Within hybrid DFT (HSE06), interstitial H near the interface of Al2O3 on As-terminated In0.5Ga0.5As(001) (1.2 Å into the In0.5Ga0.5As from interface 2, the lower As-terminated (001) face of In0.5Ga0.5As against Al2O3, bonded to 1 As at charge +1, bonded to 1 As at charge -1) (remark: one site in one model; shallow levels aren't counted) is found to have a defect charge q stable over the whole In₀.₅Ga₀.₅As bandgap of 1 e.